BaAu(0 0 1) surface (Pnma, orthorhombic) by r2SCAN -> work function 2.27 eV
Ti2GeSi3 (Pmmn), interstitial He by r2SCAN -> binding energy (BE) of one additional He atom -3.84 eV, effective volume of one added helium atom 14.6 Å3, total magnetic moment of the cell with one extra He atom relative to the pristine cell 0.00 μ_B
Mg<sub>5</sub>Se<sub>4</sub>S (Immm, orthorhombic) by HSE06 -> formation energy per atom -1.43 eV per atom
LaPd<sub>6</sub>Sb<sub>4</sub> (P-6m2, hexagonal) by r2SCAN -> mean energy for a set of vacant lattice sites 0.57 eV
Mg<sub>4</sub>Te<sub>3</sub>S(1 0 1) surface (Pmm2, orthorhombic) by r2SCAN+rVV10 -> surface energy γ 0.62 J m-2
Mg3Al4Hf(HPO4)4(PO4)4·8H2O (P1) by r2SCAN -> shear elastic modulus 30 GPa, tensile modulus 73 GPa
NaInTe<sub>2</sub> (I-42d, tetragonal) by r2SCAN+rVV10 -> net spin moment 0.00 Bohr magnetons per atom
CuCd<sub>2</sub>AlS<sub>4</sub> (I-4, tetragonal) by HSE06 -> volume 21.8 Å^3/atom